{"compound": "gas-phase reaction MoOF4 + SiH4 → Mo(O)HF3 + SiH3F", "method": "transition-state theory on ωB97M-V//PBE0-D3(BJ)", "remark": "not checked against measurements", "log10 of the rate per molecule in s⁻¹ under 100 Pa of the co-reactant (200 °C)": -7.5, "log10 of the rate per molecule in s⁻¹ under 100 Pa of the co-reactant (300 °C)": -5.6, "log10 of the rate per molecule in s⁻¹ under 100 Pa of the co-reactant (400 °C)": -4.3}
{"compound": "gas-phase reaction GaBr3 + H2O → GaBr2(OH) + HBr", "method": "transition-state theory on ωB97M(2)//ωB97M-V", "remark": "not checked against measurements; the saddle lies below the separated products; the barrier from the reactants' complex may be much higher", "log10 of the rate per molecule in s⁻¹ under 100 Pa of the co-reactant (200 °C)": -1.6, "log10 of the rate per molecule in s⁻¹ under 100 Pa of the co-reactant (300 °C)": -0.8, "log10 of the rate per molecule in s⁻¹ under 100 Pa of the co-reactant (400 °C)": -0.2}
{"compound": "gas-phase reaction VI4 + H2O → VI3(OH) + HI", "method": "transition-state theory on ωB97M-V//PBE0-D3(BJ)", "remark": "not checked against measurements; the barrier from the reactants' complex may be much higher", "log10 of the rate per molecule in s⁻¹ under 100 Pa of the co-reactant (200 °C)": -1.7, "log10 of the rate per molecule in s⁻¹ under 100 Pa of the co-reactant (300 °C)": -0.8, "log10 of the rate per molecule in s⁻¹ under 100 Pa of the co-reactant (400 °C)": -0.2}
{"compound": "gas-phase reaction Ag(dmap) + H2O → Ag(OH) + Hdmap", "system": "dmap: 1-dimethylamino-2-propoxo", "method": "transition-state theory on ωB97M-V//PBE0-D3(BJ)", "remark": "not checked against measurements; the saddle lies below the separated products; the reactants first form a complex; the barrier from the reactants' complex may be much higher", "log10 of the rate per molecule in s⁻¹ under 100 Pa of the co-reactant (200 °C)": 4.0, "log10 of the rate per molecule in s⁻¹ under 100 Pa of the co-reactant (300 °C)": 4.6, "log10 of the rate per molecule in s⁻¹ under 100 Pa of the co-reactant (400 °C)": 5.1}
{"compound": "the gas-phase reaction SiBr4 + H2O → SiBr3(OH) + HBr", "method": "transition-state theory on r2SCAN-D4//PBE0-D3(BJ)", "remark": "not checked against measurements; the barrier from the reactants' complex may be much higher", "log10 of the rate per molecule in s⁻¹ under 100 Pa of the co-reactant (200 °C)": -4.8, "log10 of the rate per molecule in s⁻¹ under 100 Pa of the co-reactant (300 °C)": -3.5, "log10 of the rate per molecule in s⁻¹ under 100 Pa of the co-reactant (400 °C)": -2.5}
{"compound": "gas-phase reaction SiMe4 + H2S → SiMe3(SH) + CH4", "method": "transition-state theory on ωB97M(2)//PBE0-D3(BJ)", "remark": "not checked against measurements; the barrier from the reactants' complex may be much higher", "log10 of the rate per molecule in s⁻¹ under 100 Pa of the co-reactant (200 °C)": -21.9, "log10 of the rate per molecule in s⁻¹ under 100 Pa of the co-reactant (300 °C)": -17.5, "log10 of the rate per molecule in s⁻¹ under 100 Pa of the co-reactant (400 °C)": -14.4}
{"compound": "gas-phase reaction Al(NEtMe)3 + H2S → Al(NEtMe)2(SH) + HNEtMe", "method": "transition-state theory on ωB97M(2)//PBE0-D3(BJ)", "remark": "not checked against measurements; the reactants first form a complex; the barrier from the reactants' complex may be much higher", "log10 of the rate per molecule in s⁻¹ under 100 Pa of the co-reactant (200 °C)": 2.7, "log10 of the rate per molecule in s⁻¹ under 100 Pa of the co-reactant (300 °C)": 2.6, "log10 of the rate per molecule in s⁻¹ under 100 Pa of the co-reactant (400 °C)": 2.5}
{"compound": "gas-phase reaction SnBr4 + NH3 → SnBr3(NH2) + HBr", "method": "transition-state theory on ωB97M-V//PBE0-D3(BJ)", "remark": "not checked against measurements; the saddle lies below the separated products; the barrier from the reactants' complex may be much higher", "log10 of the rate per molecule in s⁻¹ under 100 Pa of the co-reactant (200 °C)": -5.0, "log10 of the rate per molecule in s⁻¹ under 100 Pa of the co-reactant (300 °C)": -3.6, "log10 of the rate per molecule in s⁻¹ under 100 Pa of the co-reactant (400 °C)": -2.5}
{"compound": "gas-phase reaction ZnI2 + H2S → ZnI(SH) + HI", "method": "transition-state theory on PBE0-D3(BJ)", "remark": "not checked against measurements; the saddle lies below the separated products; the barrier from the reactants' complex may be much higher", "log10 of the rate per molecule in s⁻¹ under 100 Pa of the co-reactant (200 °C)": -0.8, "log10 of the rate per molecule in s⁻¹ under 100 Pa of the co-reactant (300 °C)": 0.1, "log10 of the rate per molecule in s⁻¹ under 100 Pa of the co-reactant (400 °C)": 0.7}
{"compound": "the gas-phase reaction RhCp(chd) + NH3 → Rh(NH2)(chd) + CpH", "system": "chd: 1,3-cyclohexadiene", "method": "transition-state theory on PBE0-D3(BJ)//ωB97M-V", "remark": "not checked against measurements; the saddle lies below the separated products; the barrier from the reactants' complex may be much higher", "log10 of the rate per molecule in s⁻¹ under 100 Pa of the co-reactant (200 °C)": -14.7, "log10 of the rate per molecule in s⁻¹ under 100 Pa of the co-reactant (300 °C)": -11.7, "log10 of the rate per molecule in s⁻¹ under 100 Pa of the co-reactant (400 °C)": -9.6}
{"compound": "the gas-phase reaction Sn(iPr)(NMe2)3 + H2O → Sn(NMe2)3(OH) + C3H8", "method": "transition-state theory on ωB97M(2)//PBE0-D3(BJ)", "remark": "not checked against measurements; the barrier from the reactants' complex may be much higher", "log10 of the rate per molecule in s⁻¹ under 100 Pa of the co-reactant (200 °C)": -13.7, "log10 of the rate per molecule in s⁻¹ under 100 Pa of the co-reactant (300 °C)": -10.8, "log10 of the rate per molecule in s⁻¹ under 100 Pa of the co-reactant (400 °C)": -8.8}
{"compound": "gas-phase reaction SiMe2(NMe2)2 + NH3 → SiMe2(NH2)(NMe2) + HNMe2", "method": "transition-state theory on r2SCAN-D4//PBE0-D3(BJ)", "remark": "not checked against measurements; the barrier from the reactants' complex may be much higher", "log10 of the rate per molecule in s⁻¹ under 100 Pa of the co-reactant (200 °C)": -12.3, "log10 of the rate per molecule in s⁻¹ under 100 Pa of the co-reactant (300 °C)": -9.8, "log10 of the rate per molecule in s⁻¹ under 100 Pa of the co-reactant (400 °C)": -8.0}
{"compound": "gas-phase reaction MoO2Cl2 + HF → MoO2FCl + HCl", "method": "transition-state theory on ωB97M-V//PBE0-D3(BJ)", "remark": "not checked against measurements; the barrier from the reactants' complex may be much higher", "log10 of the rate per molecule in s⁻¹ under 100 Pa of the co-reactant (200 °C)": -1.8, "log10 of the rate per molecule in s⁻¹ under 100 Pa of the co-reactant (300 °C)": -1.0, "log10 of the rate per molecule in s⁻¹ under 100 Pa of the co-reactant (400 °C)": -0.5}
{"compound": "gas-phase reaction TeF2 + H2O → TeF(OH) + HF", "method": "transition-state theory on CCSD(T)//PBE0-D3(BJ)", "remark": "not checked against measurements; the barrier from the reactants' complex may be much higher", "log10 of the rate per molecule in s⁻¹ under 100 Pa of the co-reactant (200 °C)": -0.3, "log10 of the rate per molecule in s⁻¹ under 100 Pa of the co-reactant (300 °C)": 0.2, "log10 of the rate per molecule in s⁻¹ under 100 Pa of the co-reactant (400 °C)": 0.6}
{"compound": "the gas-phase reaction ZrF4 + H2O → ZrF3(OH) + HF", "method": "transition-state theory on ωB97M(2)//PBE0-D3(BJ)", "remark": "not checked against measurements; the saddle lies below the separated products; the barrier from the reactants' complex may be much higher", "log10 of the rate per molecule in s⁻¹ under 100 Pa of the co-reactant (200 °C)": 2.2, "log10 of the rate per molecule in s⁻¹ under 100 Pa of the co-reactant (300 °C)": 2.4, "log10 of the rate per molecule in s⁻¹ under 100 Pa of the co-reactant (400 °C)": 2.6}
{"compound": "gas-phase reaction MoF6 + NH3 → MoF5(NH2) + HF", "method": "transition-state theory on r2SCAN-D4//PBE0-D3(BJ)", "remark": "not checked against measurements; the barrier from the reactants' complex may be much higher", "log10 of the rate per molecule in s⁻¹ under 100 Pa of the co-reactant (200 °C)": -4.7, "log10 of the rate per molecule in s⁻¹ under 100 Pa of the co-reactant (300 °C)": -3.4, "log10 of the rate per molecule in s⁻¹ under 100 Pa of the co-reactant (400 °C)": -2.4}
{"compound": "gas-phase reaction HfCp2Cl2 + H2O → HfCpCl2(OH) + CpH", "method": "transition-state theory on PBE0-D3(BJ)", "remark": "not checked against measurements; the barrier from the reactants' complex may be much higher", "log10 of the rate per molecule in s⁻¹ under 100 Pa of the co-reactant (200 °C)": -5.9, "log10 of the rate per molecule in s⁻¹ under 100 Pa of the co-reactant (300 °C)": -4.4, "log10 of the rate per molecule in s⁻¹ under 100 Pa of the co-reactant (400 °C)": -3.3}
{"compound": "the gas-phase reaction Cr(acac)3 + NH3 → Cr(NH2)(acac)2 + Hacac", "system": "acac: acetylacetonato", "method": "transition-state theory on r2SCAN-D4//PBE0-D3(BJ)", "remark": "not checked against measurements; the saddle lies below the separated products; the barrier from the reactants' complex may be much higher", "log10 of the rate per molecule in s⁻¹ under 100 Pa of the co-reactant (200 °C)": -11.9, "log10 of the rate per molecule in s⁻¹ under 100 Pa of the co-reactant (300 °C)": -9.3, "log10 of the rate per molecule in s⁻¹ under 100 Pa of the co-reactant (400 °C)": -7.4}
{"compound": "the gas-phase reaction InMe2(dmp) + NH3 → InMe2(NH2) + NMe2Pr", "system": "dmp: 3-dimethylaminopropyl", "method": "transition-state theory on CCSD(T)//PBE0-D3(BJ)", "remark": "not checked against measurements; the barrier from the reactants' complex may be much higher", "log10 of the rate per molecule in s⁻¹ under 100 Pa of the co-reactant (200 °C)": -10.9, "log10 of the rate per molecule in s⁻¹ under 100 Pa of the co-reactant (300 °C)": -8.5, "log10 of the rate per molecule in s⁻¹ under 100 Pa of the co-reactant (400 °C)": -6.9}
{"compound": "gas-phase reaction TaMe5 + NH3 → TaMe4(NH2) + CH4", "method": "transition-state theory on ωB97M-V//PBE0-D3(BJ)", "remark": "not checked against measurements; the barrier from the reactants' complex may be much higher", "log10 of the rate per molecule in s⁻¹ under 100 Pa of the co-reactant (200 °C)": -2.3, "log10 of the rate per molecule in s⁻¹ under 100 Pa of the co-reactant (300 °C)": -1.4, "log10 of the rate per molecule in s⁻¹ under 100 Pa of the co-reactant (400 °C)": -0.8}
{"compound": "the gas-phase reaction TiI4 + H2S → TiI3(SH) + HI", "method": "transition-state theory on r2SCAN-D4//PBE0-D3(BJ)", "remark": "not checked against measurements; the barrier from the reactants' complex may be much higher", "log10 of the rate per molecule in s⁻¹ under 100 Pa of the co-reactant (200 °C)": -4.5, "log10 of the rate per molecule in s⁻¹ under 100 Pa of the co-reactant (300 °C)": -3.1, "log10 of the rate per molecule in s⁻¹ under 100 Pa of the co-reactant (400 °C)": -2.0}
{"compound": "gas-phase reaction Ir(C5Me5)(chd) + NH3 → Ir(NH2)(chd) + C5Me5H", "system": "chd: 1,3-cyclohexadiene", "method": "transition-state theory on PBE0-D3(BJ)", "remark": "not checked against measurements; the saddle lies below the separated products; the barrier from the reactants' complex may be much higher", "log10 of the rate per molecule in s⁻¹ under 100 Pa of the co-reactant (200 °C)": -16.9, "log10 of the rate per molecule in s⁻¹ under 100 Pa of the co-reactant (300 °C)": -13.7, "log10 of the rate per molecule in s⁻¹ under 100 Pa of the co-reactant (400 °C)": -11.3}
{"compound": "gas-phase reaction SiMe3(OEt) + HF → SiMe2F(OEt) + CH4", "method": "transition-state theory on CCSD(T)//PBE0-D3(BJ)", "remark": "not checked against measurements; the barrier from the reactants' complex may be much higher", "log10 of the rate per molecule in s⁻¹ under 100 Pa of the co-reactant (200 °C)": -13.3, "log10 of the rate per molecule in s⁻¹ under 100 Pa of the co-reactant (300 °C)": -10.6, "log10 of the rate per molecule in s⁻¹ under 100 Pa of the co-reactant (400 °C)": -8.6}
{"compound": "gas-phase reaction SiH3(NEt2) + NH3 → SiH2(NH2)(NEt2) + H2", "method": "transition-state theory on r2SCAN-D4//PBE0-D3(BJ)", "remark": "not checked against measurements; the barrier from the reactants' complex may be much higher", "log10 of the rate per molecule in s⁻¹ under 100 Pa of the co-reactant (200 °C)": -12.6, "log10 of the rate per molecule in s⁻¹ under 100 Pa of the co-reactant (300 °C)": -10.1, "log10 of the rate per molecule in s⁻¹ under 100 Pa of the co-reactant (400 °C)": -8.3}